PET-MAD-S 1.6+D3(BJ) (machine-learned potential) predicts that InGa2Al3P6 in R3 has a lowest optical phonon at the zone centre (negative if imaginary) of 85.81 cm⁻¹.